Sn4S6SeTe in Cm, In_{Sn} (next to 5 S and 1 Te), 1-in-8 replacement; AM05; net spin moment of the cell: 0.974 μB; largest spin moment on one atom: 0.445 μB
NaLa2TaO6 in R3, N substituting for O (site 1 of 2), 1 in 24; r2SCAN; net spin moment of the cell: 1 μB; largest spin moment on one atom: 0.537 μB
CrFeSi in F-43m, Bi_{Si}, 1-in-16 replacement; r2SCAN (remark: doubtful: the moment doesn't fit the electron count, so bands are partly filled on this k-mesh); net spin moment of the cell: 0.778 μB; largest spin moment on one atom: 0.503 μB
wolframite-type InVO4 in P2/c, Hf substituting for In, 1 in 4; mBJ; net spin moment of the cell: 1 μB; largest spin moment on one atom: 0.858 μB
CsRbNa2Se2 in P4mm, Pb substituting for Na, 1 in 8; r2SCAN+rVV10; net spin moment of the cell: 1 μB; largest spin moment on one atom: 0.269 μB
Li2CrO2F in P-3m1, Co_{Li}, 1-in-8 replacement; r2SCAN (remark: not the ground state); net spin moment of the cell: 14 μB; largest spin moment on one atom: 2.568 μB
Ba2BiTaO6 in R-3, W substituting for Ba, 1 in 6; r2SCAN+D3(BJ); net spin moment of the cell: 2 μB; largest spin moment on one atom: 1.110 μB
Cs3H2F in P-3m1, neutral Cs vacancy (next to 6 H), 24-atom cell; revTPSS; net spin moment of the cell: 0.998 μB; largest spin moment on one atom: 0.060 μB